Relaxed structures from a DFT study of N on O's site near the interface of amorphous Al2O3 on amorphous In3GaZn2O8

They can include metastable forms and reference structures, such as a clean host or a free molecule. Learned potentials proposed many of the starting structures, and made any amorphous part.

A periodic cell (Al52Ga10In30NO157Zn20, charge +2, net moment 1 μB), relaxed in HSE06:
270
Lattice="11 0 0 0 11 0 0 0 26.1985" pbc="T T T"
O 0.314 10.079 0.217
O 7.545 9.486 0.287
In 8.249 3.479 0.489
In 2.61 3.776 0.679
O 5.572 7.226 0.672
Zn 6.864 0.222 0.816
Zn 3.576 0.38 0.755
O 9.29 5.095 1.127
Ga 5.782 5.343 1.061
In 3.486 7.494 1.071
O 1.33 7.722 1.128
In 9.395 9.114 1.111
O 6.028 3.17 1.185
O 3.909 5.249 1.417
In 0.129 6.013 1.403
Zn 0.084 2.424 1.624
O 3.292 9.701 1.735
O 9.222 2.243 1.832
O 3.346 2.041 1.939
Zn 1.353 9.723 1.928
O 1.119 3.953 2.294
O 9.509 7.47 2.39
O 5.887 0.136 2.507
O 0.891 0.804 2.63
O 8.927 10.471 2.719
O 6.589 5.656 2.79
Zn 8.54 5.693 2.803
In 5.398 2.149 2.856
O 3.981 7.295 3.135
Zn 4.158 5.213 3.398
Ga 2.393 1.54 3.482
In 4.37 9.514 3.519
Ga 10.411 0.081 3.61
O 0.622 6.458 3.614
O 0.301 9.405 3.608
Zn 9.004 2.625 3.69
O 7.226 1.944 4.012
Ga 10.252 7.704 4.088
O 4.724 3.556 4.237
O 9.601 4.432 4.161
O 3.603 0.389 4.316
Zn 2.383 7.132 4.264
O 6.193 8.979 4.274
In 7.369 10.708 4.259
In 0.751 4.423 4.355
In 6.471 6.933 4.531
O 10.136 1.4 4.844
O 1.829 2.581 4.911
O 2.666 5.308 4.869
O 8.563 7.08 4.96
O 3.068 8.724 5.215
Zn 1.285 9.415 5.294
In 6.54 2.712 5.791
O 6.942 4.798 5.756
O 10.912 8.013 5.836
O 8.875 10.154 5.774
In 3.381 3.832 6.032
Zn 4.433 0.469 6.057
O 6.451 0.485 6.118
In 9.002 4.908 6.116
O 5.284 6.895 6.233
Zn 1.335 1.567 6.578
O 4.663 2.345 6.658
O 0.187 4.689 6.663
O 0.996 10.651 6.69
In 9.505 0.848 6.837
O 8.436 2.804 6.895
In 8.875 8.348 6.854
Zn 0.402 6.585 7.07
In 4.035 8.264 7.084
Zn 5.923 5.417 7.289
O 2.256 2.977 7.632
O 9.308 6.368 7.577
O 4.344 10.327 7.644
O 1.899 7.739 7.771
O 7.162 8.767 8.021
Ga 0.925 9.376 8.025
O 0.017 1.665 8.118
O 4.25 4.729 8.087
In 6.53 10.807 8.152
O 10.25 8.831 8.513
In 0.491 3.662 8.631
O 8.483 0.553 8.737
In 4.077 2.595 8.697
In 7.879 2.77 8.929
O 6.87 4.753 8.942
O 5.996 1.767 9.042
Zn 8.568 5.681 9.219
O 4.358 8.018 9.18
O 1.678 9.952 9.572
Zn 1.097 0.862 9.739
O 9.618 4.039 9.655
Zn 2.405 7.444 9.682
In 3.779 10.225 9.782
O 3.032 1.269 9.946
In 6.561 8.197 9.919
In 4.907 5.26 10.013
Ga 10.198 8.051 10.209
O 5.956 10.192 10.22
O 8.534 7.199 10.393
O 1.478 3.846 10.53
O 0.637 6.944 10.517
In 9.095 0.305 10.808
O 4.478 3.365 10.752
O 10.788 1.516 11.041
O 7.97 2.133 10.992
O 3.284 6.287 11.018
Zn 5.978 2.07 11.065
O 6.081 6.519 11.155
O 9.852 9.446 11.325
Ga 2.806 2.83 11.532
In 9.5 3.364 11.686
O 3.648 9.415 11.752
In 1.519 5.507 11.88
Zn 7.982 6.523 12.217
In 4.526 7.503 12.236
Zn 5.482 10.379 12.348
N 2.108 1.326 12.576
O 5.582 1.198 12.662
O 6.183 8.66 12.684
O 8.307 4.692 12.8
O 2.757 4.133 12.925
O 9.543 0.276 13.019
Ga 0.232 1.209 13.011
O 2.918 0.568 13.258
Ga 9.812 9.329 13.261
O 10.713 3.009 13.359
O 8.656 7.824 13.453
In 2.433 9.483 13.47
O 0.336 5.737 13.637
O 0.527 8.588 13.688
O 3.382 7.613 13.877
O 5.867 3.645 14.153
Zn 4.074 4.229 14.249
Ga 6.18 1.738 14.299
Al 7.633 4.125 14.394
Al 10.821 4.298 14.541
O 7.951 2.31 14.579
In 7.097 8.678 14.56
O 0.504 0.415 14.735
Al 0.561 7.129 14.726
O 6.412 10.625 14.768
O 9.189 9.757 15.066
In 9.311 0.857 15.296
O 7.188 5.644 15.395
O 9.306 4.468 15.455
O 2.732 9.467 15.553
O 4.032 5.727 15.702
Al 3.497 7.677 15.709
O 1.861 6.798 15.846
O 10.199 7.168 15.864
O 5.579 7.707 15.888
O 0.871 4.22 15.956
Al 1.466 10.624 16.021
O 5.386 1.57 16.054
O 3.074 3.394 16.25
Al 8.723 6.193 16.208
Al 6.204 0.058 16.446
Al 2.413 5.139 16.384
Al 5.672 5.857 16.358
Al 9.726 8.812 16.432
O 10.423 2.204 16.662
Al 1.288 2.608 16.693
O 8.105 8.03 16.737
O 7.902 0.306 16.945
O 2.004 1.039 16.884
Al 4.554 2.801 17
O 0.199 9.709 16.953
Al 9.448 3.584 17.241
O 5.611 4.206 17.254
O 5.462 9.775 17.393
Al 6.466 8.198 17.491
O 8.751 5.228 17.734
O 3.669 7.754 17.695
O 7.873 2.905 17.842
O 6.43 6.391 18.009
Al 7.087 4.5 18.192
O 2.254 5.314 18.175
Al 4.03 9.357 18.327
Al 7.842 1.251 18.413
O 2.587 10.242 18.357
O 4.127 2.003 18.499
O 1.391 2.697 18.595
Al 2.498 1.064 18.72
Al 0.834 9.664 18.654
Al 2.565 6.933 18.817
O 10.196 3.581 19.009
O 1.226 8.003 19.102
O 6.373 0.625 19.161
Al 1.078 4.421 19.225
O 6.744 8.546 19.241
O 10.116 9.176 19.275
O 9.275 0.989 19.406
Al 10.83 1.929 19.446
O 0.759 0.319 19.471
O 0.012 5.799 19.51
Al 7.13 6.837 19.728
O 7.389 4.783 19.925
Al 9.351 5.096 19.85
Al 10.587 7.509 19.91
Al 4.99 1.579 20.019
O 8.856 6.862 19.988
O 4.468 9.368 20.123
Al 6.306 10.013 20.283
Al 9.426 10.431 20.26
O 3.372 6.754 20.394
O 3.225 0.948 20.477
O 1.878 4.306 20.868
O 5.858 6.433 20.915
O 5.842 2.863 21.008
O 7.91 10.255 21.041
O 0.451 2.006 21.165
Al 4.75 7.81 21.231
Al 0.948 0.277 21.412
O 5.484 0.395 21.379
Al 6.074 4.675 21.37
O 2.012 9.841 21.517
Al 3.727 10.511 21.472
O 9.756 4.676 21.56
Al 2.918 5.561 21.612
O 0.039 7.522 21.625
O 10.385 10.516 21.704
O 6.094 8.838 21.935
Al 1.355 3.131 22.099
O 4.311 4.644 22.244
Al 6.464 1.697 22.335
Al 1.611 8.198 22.367
Al 0.002 5.809 22.458
O 3.554 8.209 22.543
Al 7.483 9.618 22.631
O 8.126 2.334 22.703
O 1.781 6.33 22.709
O 7.122 4.885 22.868
Al 8.781 4.158 22.966
O 2.734 2.49 23.051
O 0.55 4.079 23.297
O 3.913 10.914 23.291
O 0.99 0.512 23.371
O 8.919 8.953 23.438
Al 10.391 10.05 23.384
O 6.94 0.111 23.528
Al 4.123 3.46 23.556
O 5.548 2.417 23.719
O 9.723 5.928 23.711
O 0.69 8.873 23.849
Al 2.613 0.905 23.864
O 4.947 6.432 24.191
Al 4.093 7.91 24.189
Al 8.565 1.606 24.275
Al 6.513 5.785 24.283
Al 5.353 10.811 24.33
Al 9.193 7.432 24.387
O 9.808 0.358 24.538
O 9.308 3.397 24.611
O 7.508 7.161 24.84
O 5.337 9.108 24.803
Al 0.053 3.833 24.955
Al 0.49 0.609 25.341
O 4.01 3.405 25.344
O 2.766 8.072 25.325
O 2.303 0.624 25.535
Al 5.677 2.58 25.62
Al 0.965 8.43 25.607
O 7.457 1.796 25.668
O 6.613 4.659 25.653
O 5.17 0.756 25.835
O 10.213 7.793 25.779
Al 6.509 8.247 25.825
O 0.388 2.314 25.86
O 1.015 4.913 25.973

A periodic cell (Al52Ga10In30NO157Zn20, charge +1), relaxed in HSE06:
270
Lattice="11 0 0 0 11 0 0 0 26.1985" pbc="T T T"
O 7.535 9.481 0.228
O 0.295 10.074 0.204
In 8.219 3.523 0.41
O 5.514 7.2 0.589
In 2.579 3.761 0.666
Zn 6.914 0.233 0.791
Zn 3.565 0.349 0.752
O 9.243 5.165 0.999
Ga 5.734 5.324 1.039
O 5.993 3.187 1.132
In 3.446 7.474 1.081
O 1.297 7.728 1.115
In 9.377 9.1 1.068
O 3.87 5.228 1.415
In 0.097 6.017 1.392
Zn 0.052 2.404 1.611
O 9.18 2.247 1.7
O 3.26 9.679 1.724
O 3.294 2.029 1.913
Zn 1.326 9.717 1.944
O 1.058 3.956 2.257
O 5.861 0.116 2.424
O 9.482 7.485 2.369
O 0.869 0.795 2.583
O 8.868 10.492 2.592
O 6.536 5.682 2.736
Zn 8.479 5.725 2.705
In 5.354 2.116 2.767
O 3.922 7.274 3.126
Zn 4.15 5.177 3.423
Ga 10.335 0.083 3.521
Ga 2.357 1.529 3.487
Zn 8.885 2.693 3.538
In 4.282 9.445 3.546
O 0.591 6.485 3.571
O 0.26 9.436 3.626
O 7.165 1.949 3.934
O 9.458 4.484 3.988
Ga 10.23 7.722 4.08
O 4.741 3.497 4.18
O 6.147 8.942 4.208
In 7.279 10.701 4.156
O 3.557 0.345 4.277
In 0.668 4.424 4.29
Zn 2.33 7.093 4.274
O 10.048 1.478 4.635
In 6.461 6.912 4.57
O 2.679 5.257 4.828
O 1.783 2.559 4.912
O 8.569 7.132 4.96
O 2.957 8.695 5.202
Zn 1.204 9.488 5.371
In 6.317 2.861 5.607
O 8.852 10.178 5.604
O 6.88 4.97 5.66
O 10.881 8.071 5.853
Zn 4.359 0.479 6.035
O 6.396 0.521 6.011
In 8.979 4.978 6.012
In 3.12 3.867 6.215
O 5.162 6.888 6.215
O 0.121 4.828 6.261
In 9.18 1.033 6.514
Zn 1.173 1.592 6.571
O 4.505 2.365 6.61
O 8.143 2.932 6.735
In 8.949 8.405 6.822
O 1.207 10.644 6.871
Zn 0.399 6.548 7.033
In 3.904 8.22 7.07
Zn 5.863 5.441 7.273
O 10.614 1.977 7.588
O 9.354 6.399 7.582
O 4.381 10.243 7.568
O 2.111 2.87 7.811
O 1.819 7.706 7.84
O 7.192 8.727 7.873
In 6.495 10.748 8
O 4.189 4.668 8.063
Ga 0.96 9.416 8.193
O 8.393 0.583 8.476
In 4.002 2.477 8.698
O 10.232 9.019 8.703
In 7.777 2.803 8.802
O 5.967 1.712 8.94
O 6.843 4.806 8.896
O 4.4 7.954 9.142
In 0.393 2.985 9.169
Zn 8.606 5.694 9.196
O 9.467 3.964 9.704
In 6.562 8.088 9.733
Zn 2.243 7.47 9.805
O 1.856 9.567 9.815
In 4.015 10.026 9.788
O 3.297 0.961 9.902
In 4.778 5.195 10.001
O 6.145 10.107 10.158
In 9.264 0.257 10.317
O 8.498 7.246 10.406
Ga 10.152 8.115 10.366
O 10.968 1.352 10.489
O 1.653 3.733 10.631
Zn 1.597 0.319 10.698
O 4.519 3.253 10.744
O 0.498 6.917 10.7
Zn 5.93 1.687 10.91
O 7.97 1.915 10.897
O 3.182 6.274 11.038
O 5.992 6.498 11.03
O 9.863 9.617 11.449
Ga 2.951 2.794 11.709
In 8.951 3.515 11.719
In 1.42 5.382 11.935
O 3.91 9.42 11.888
Zn 7.833 6.825 12.276
In 4.538 7.402 12.252
N 2.066 1.196 12.416
O 5.559 1.122 12.668
Zn 5.654 10.213 12.689
O 10.633 3.498 12.815
O 7.99 4.923 12.83
O 6.327 8.351 12.828
O 2.841 4.147 12.977
Ga 0.423 1.787 13.098
Ga 10.019 9.509 13.388
O 10.159 0.495 13.455
O 8.892 7.951 13.507
O 2.6 0.553 13.595
In 2.614 9.498 13.557
O 0.563 5.71 13.856
O 3.423 7.542 13.931
O 0.676 8.685 13.872
Ga 6.083 1.931 14.203
O 5.804 3.778 14.271
O 7.906 2.391 14.403
Al 7.602 4.237 14.436
Zn 3.979 4.337 14.411
Al 10.961 4.178 14.569
In 7.278 8.568 14.678
O 6.396 10.445 14.695
O 0.746 2.575 14.751
Al 0.682 7.159 14.831
O 9.337 9.889 15.187
In 9.235 1.011 15.346
O 9.351 4.429 15.392
O 7.264 5.705 15.483
O 3.093 9.404 15.642
Al 3.639 7.606 15.766
O 5.327 1.56 15.928
O 4.054 5.748 15.863
O 10.276 7.203 15.93
O 1.933 6.867 16.022
O 5.632 7.68 15.969
O 3.037 3.472 16.23
Al 8.856 6.158 16.22
Al 6.15 0.037 16.318
Al 5.726 5.856 16.44
Al 1.246 2.572 16.466
O 0.663 4.363 16.465
Al 9.846 8.849 16.486
Al 2.008 10.362 16.548
Al 2.345 5.178 16.571
O 2.057 1.049 16.824
O 8.17 8.104 16.752
O 7.801 0.396 16.855
O 10.378 2.044 16.856
Al 4.554 2.83 16.936
O 0.41 9.654 16.983
Al 9.652 3.64 17.259
O 5.683 4.178 17.258
O 5.517 9.804 17.41
Al 6.528 8.209 17.523
O 8.851 5.239 17.747
O 7.985 2.933 17.823
O 3.779 7.735 17.829
O 6.516 6.382 18.048
Al 7.181 4.483 18.186
O 2.387 5.313 18.34
O 2.658 10.226 18.257
Al 7.864 1.275 18.366
O 4.186 2.011 18.436
Al 4.141 9.337 18.39
O 1.434 2.658 18.61
Al 2.533 1.167 18.706
Al 0.832 9.63 18.753
Al 2.645 6.942 18.925
O 10.253 3.577 19.063
O 6.431 0.636 19.184
Al 1.09 4.391 19.207
O 1.297 8.015 19.206
O 10.117 9.145 19.24
O 6.769 8.55 19.269
O 9.297 0.932 19.354
Al 10.857 1.892 19.357
O 0.816 0.284 19.453
O 0.037 5.805 19.48
Al 7.161 6.826 19.755
O 7.438 4.771 19.927
Al 9.391 5.088 19.861
Al 10.611 7.478 19.935
Al 5.039 1.576 19.981
O 8.883 6.859 20.023
O 4.492 9.376 20.158
Al 9.416 10.407 20.245
Al 6.33 10.021 20.314
O 3.294 0.937 20.402
O 3.409 6.765 20.505
O 1.851 4.311 20.891
O 5.888 6.425 20.929
O 5.862 2.862 20.981
O 0.442 1.977 21.127
O 7.927 10.248 21.065
Al 4.778 7.793 21.31
Al 0.931 0.273 21.415
O 5.505 0.397 21.381
Al 6.091 4.661 21.358
O 2.021 9.864 21.485
Al 3.741 10.524 21.474
O 9.791 4.674 21.566
O 0.066 7.507 21.641
Al 2.917 5.529 21.653
O 10.393 10.467 21.675
O 6.118 8.833 21.959
Al 1.318 3.111 22.083
O 4.319 4.603 22.23
Al 6.473 1.7 22.317
Al 1.636 8.204 22.375
Al 0.03 5.796 22.485
O 3.55 8.288 22.563
O 8.131 2.327 22.679
O 1.805 6.333 22.749
Al 7.498 9.616 22.659
O 7.136 4.874 22.849
O 2.712 2.461 23.011
Al 8.793 4.156 22.955
O 0.971 0.502 23.342
O 0.559 4.07 23.302
O 3.914 10.938 23.276
O 8.939 8.944 23.433
Al 10.405 10.046 23.377
O 6.954 0.113 23.535
Al 4.103 3.42 23.528
O 5.536 2.398 23.69
O 9.723 5.914 23.71
O 0.711 8.885 23.84
Al 2.591 0.893 23.856
O 4.95 6.473 24.056
Al 6.494 5.794 24.239
Al 4.081 7.934 24.2
Al 8.548 1.59 24.255
Al 5.35 10.831 24.326
Al 9.183 7.416 24.381
O 9.804 0.355 24.522
O 9.309 3.383 24.585
O 7.49 7.164 24.808
O 5.321 9.128 24.794
Al 0.047 3.833 24.957
O 3.975 3.391 25.307
O 2.753 8.056 25.325
Al 0.476 0.6 25.354
O 2.287 0.586 25.518
O 7.431 1.803 25.628
Al 5.65 2.579 25.592
O 6.56 4.663 25.596
Al 0.959 8.432 25.603
O 10.212 7.792 25.748
O 5.145 0.769 25.82
O 0.408 2.313 25.84
Al 6.486 8.245 25.802
O 1.005 4.923 25.959

A periodic cell (Al52Ga10In30NO157Zn20, charge +1), relaxed in HSE06:
270
Lattice="11 0 0 0 11 0 0 0 26.1985" pbc="T T T"
O 7.533 9.484 0.228
O 0.292 10.078 0.202
In 8.215 3.529 0.41
O 5.509 7.203 0.579
In 2.579 3.772 0.665
Zn 6.912 0.239 0.789
Zn 3.559 0.363 0.753
O 9.244 5.172 0.99
Ga 5.734 5.331 1.036
O 5.991 3.194 1.13
In 3.445 7.483 1.081
O 1.298 7.734 1.111
In 9.377 9.106 1.067
O 3.87 5.237 1.415
In 0.099 6.022 1.391
Zn 0.051 2.415 1.611
O 9.18 2.258 1.699
O 3.262 9.69 1.721
O 3.294 2.043 1.912
Zn 1.327 9.726 1.941
O 1.057 3.97 2.253
O 5.862 0.128 2.422
O 9.492 7.489 2.365
O 0.872 0.808 2.582
O 8.874 10.503 2.587
O 6.541 5.693 2.728
Zn 8.484 5.732 2.7
In 5.356 2.126 2.769
O 3.93 7.287 3.123
Zn 4.16 5.19 3.424
Ga 10.337 0.092 3.523
Ga 2.359 1.544 3.488
Zn 8.891 2.709 3.539
In 4.294 9.462 3.539
O 0.608 6.499 3.57
O 0.267 9.447 3.619
O 7.172 1.963 3.931
O 9.469 4.499 3.983
Ga 10.242 7.731 4.075
O 4.75 3.509 4.181
O 6.161 8.956 4.191
In 7.287 10.717 4.155
O 3.565 0.363 4.271
In 0.682 4.44 4.288
Zn 2.347 7.109 4.283
O 10.06 1.496 4.63
In 6.474 6.929 4.562
O 2.692 5.272 4.829
O 1.795 2.578 4.915
O 8.581 7.148 4.955
O 2.978 8.719 5.2
Zn 1.22 9.503 5.36
In 6.326 2.872 5.609
O 6.894 4.983 5.644
O 8.868 10.199 5.592
O 10.895 8.088 5.845
Zn 4.357 0.501 6.033
O 6.391 0.528 5.999
In 8.992 4.994 6.009
In 3.134 3.89 6.226
O 5.182 6.921 6.211
O 0.134 4.842 6.255
In 9.207 1.048 6.514
Zn 1.187 1.618 6.572
O 4.513 2.382 6.617
O 8.156 2.943 6.731
In 8.965 8.424 6.815
O 1.21 10.668 6.853
Zn 0.414 6.564 7.024
In 3.93 8.259 7.075
Zn 5.886 5.465 7.254
O 10.632 1.997 7.597
O 9.373 6.418 7.573
O 4.372 10.294 7.591
O 2.131 2.883 7.828
O 1.837 7.725 7.814
O 7.205 8.746 7.858
O 4.21 4.692 8.043
In 6.505 10.766 7.99
Ga 0.979 9.437 8.176
O 8.408 0.589 8.461
In 4.017 2.486 8.712
O 10.253 9.037 8.696
In 7.801 2.823 8.799
O 5.978 1.72 8.934
O 6.876 4.831 8.872
O 4.433 7.996 9.137
In 0.427 2.971 9.197
Zn 8.643 5.705 9.193
O 9.519 3.988 9.709
In 6.583 8.116 9.726
Zn 2.266 7.507 9.771
O 1.9 9.581 9.781
In 4.033 10.088 9.821
O 3.262 1.033 10.005
In 4.823 5.252 9.962
O 6.168 10.134 10.143
In 9.271 0.257 10.307
O 8.511 7.254 10.398
Ga 10.162 8.126 10.356
O 10.983 1.342 10.502
O 4.615 3.313 10.707
O 1.678 3.723 10.678
O 0.521 6.94 10.684
Zn 1.583 0.291 10.758
O 8.015 1.945 10.849
Zn 5.98 1.704 10.906
O 3.206 6.315 10.985
O 6.01 6.534 11.032
O 9.855 9.615 11.443
Ga 3.074 2.912 11.694
In 9.028 3.499 11.719
In 1.461 5.441 11.922
O 3.955 9.478 11.918
In 4.524 7.434 12.25
Zn 7.819 6.801 12.264
N 1.888 0.553 12.712
O 5.796 1.085 12.657
Zn 5.71 10.198 12.713
O 3.024 1.447 12.823
O 8.037 4.895 12.829
O 10.671 3.342 12.856
O 2.928 4.296 12.928
O 6.326 8.325 12.853
Ga 0.405 1.608 13.215
Ga 9.966 9.479 13.395
O 10.002 0.45 13.468
O 8.875 7.918 13.509
In 2.503 9.601 13.471
O 0.532 5.672 13.827
O 3.346 7.597 13.88
O 0.625 8.665 13.861
Ga 6.105 1.931 14.213
O 5.814 3.772 14.254
Al 7.617 4.225 14.436
Zn 3.99 4.316 14.424
O 7.908 2.395 14.481
Al 10.985 4.121 14.563
In 7.278 8.536 14.7
O 6.396 10.412 14.726
O 0.818 2.524 14.769
Al 0.658 7.134 14.799
O 9.311 9.844 15.227
In 9.176 0.963 15.387
O 9.366 4.41 15.402
O 7.263 5.693 15.481
O 3.056 9.466 15.551
Al 3.607 7.627 15.698
O 4.045 5.767 15.835
O 5.314 1.546 15.924
O 10.275 7.173 15.932
O 1.92 6.872 15.99
O 5.62 7.681 15.962
O 3.054 3.473 16.23
Al 8.856 6.136 16.221
Al 6.128 0.02 16.33
O 0.686 4.353 16.433
Al 5.713 5.858 16.427
Al 1.256 2.567 16.496
Al 2.348 5.185 16.549
Al 9.844 8.808 16.51
Al 1.994 10.339 16.564
O 2.06 1.03 16.818
O 8.168 8.061 16.779
O 7.771 0.371 16.893
O 10.368 2.031 16.854
Al 4.555 2.818 16.938
O 0.404 9.629 16.998
O 5.671 4.176 17.246
Al 9.618 3.615 17.25
O 5.497 9.79 17.421
Al 6.516 8.198 17.527
O 7.96 2.918 17.835
O 8.833 5.219 17.75
O 3.745 7.744 17.806
O 6.489 6.373 18.05
Al 7.16 4.477 18.184
O 2.373 5.314 18.323
O 2.653 10.211 18.261
Al 7.841 1.264 18.39
O 4.181 2 18.441
Al 4.133 9.322 18.406
O 1.43 2.651 18.588
Al 2.528 1.153 18.706
Al 0.821 9.619 18.767
Al 2.635 6.938 18.915
O 10.247 3.568 19.05
O 6.412 0.623 19.202
Al 1.08 4.388 19.193
O 1.285 8.005 19.217
O 10.106 9.138 19.248
Al 10.848 1.884 19.346
O 6.753 8.541 19.274
O 0.81 0.281 19.445
O 9.286 0.926 19.361
O 0.025 5.798 19.474
Al 7.147 6.816 19.754
O 7.422 4.762 19.926
Al 9.379 5.078 19.851
Al 10.597 7.468 19.938
Al 5.024 1.566 19.992
O 8.871 6.849 20.017
O 4.481 9.366 20.169
Al 6.317 10.011 20.325
Al 9.403 10.401 20.252
O 3.281 0.925 20.406
O 3.407 6.759 20.494
O 1.846 4.304 20.876
O 5.881 6.418 20.934
O 5.853 2.853 20.984
O 0.439 1.977 21.115
O 7.915 10.244 21.072
Al 4.772 7.783 21.315
Al 0.924 0.273 21.414
O 5.489 0.388 21.394
Al 6.082 4.653 21.358
O 2.006 9.857 21.48
Al 3.728 10.511 21.484
O 9.78 4.669 21.56
Al 2.909 5.524 21.64
O 0.048 7.502 21.644
O 10.386 10.47 21.676
O 6.111 8.825 21.965
Al 1.311 3.111 22.075
O 4.31 4.599 22.224
Al 6.465 1.692 22.322
Al 1.624 8.2 22.372
Al 0.02 5.791 22.48
O 3.54 8.291 22.559
O 8.124 2.324 22.678
O 1.797 6.33 22.735
Al 7.49 9.612 22.667
O 7.128 4.87 22.848
O 2.705 2.463 23.008
Al 8.784 4.153 22.951
O 0.965 0.504 23.337
O 0.551 4.069 23.295
O 3.899 10.933 23.283
O 8.935 8.946 23.436
Al 10.4 10.049 23.378
O 6.945 0.112 23.538
Al 4.096 3.421 23.526
O 5.528 2.396 23.69
O 9.717 5.912 23.708
O 0.706 8.885 23.837
Al 2.581 0.898 23.857
O 4.947 6.479 24.039
Al 6.489 5.798 24.234
Al 4.077 7.938 24.196
Al 8.546 1.595 24.257
Al 5.341 10.835 24.328
Al 9.181 7.416 24.38
O 9.799 0.358 24.523
O 9.304 3.384 24.581
O 7.486 7.167 24.803
O 5.318 9.131 24.792
Al 0.042 3.838 24.953
O 3.971 3.397 25.304
O 2.751 8.058 25.321
Al 0.468 0.606 25.358
O 2.278 0.597 25.519
O 7.427 1.808 25.628
Al 5.646 2.584 25.592
O 6.555 4.668 25.592
Al 0.957 8.434 25.601
O 10.21 7.795 25.746
O 5.139 0.775 25.821
O 0.398 2.319 25.839
Al 6.485 8.25 25.799
O 1.004 4.928 25.951
